Formula; Space group; System; Theory; Remark; Result
C; -; 2D sheet, -1% uniaxial strain in its plane, at right angles to a shortest lattice vector; non-SCC DFTB+LJ (tight binding); doubtful: the k-mesh, or the interpolation on it, may be too coarse; "strain energy Es 2.780 meV/atom; 2D uniaxial stress σ (positive in tension) -3.732 N/m"
InAsF4; Cmmm; -; DFT (PBEsol); doubtful; hole conductivity effective mass (directional harmonic mean) 0.868 m₀
TiTaCo6; P4/mmm; -; DFT (PBE); -; computed electronic band gap 0.0 eV
La2NiSiO6; P4/mmm; -; DFT (PBEsol); not the ground state; "density 7.108 g/cm^3; average distance from each atom to its closest neighbor 1.969 Å; lattice parameter along the a axis 3.736 Å; c 7.707 Å; mean bond length between the Ni site and its 4 nearest neighbours 1.868 Å"